Computed values

In7P2As5 in R3m, neutral vacancy on the In sublattice (site 2 of 7), 42 atoms per supercell, pure elements as reference by PBEsol (remark: doubtful) => formation energy E_f 3.36 eV
AlB2-type tantalum diboride in P6/mmm, neutral vacancy on the Ta sublattice, 24-atom cell, B-rich growth conditions by PBEsol (remark: doubtful) => formation energy E_f -0.94 eV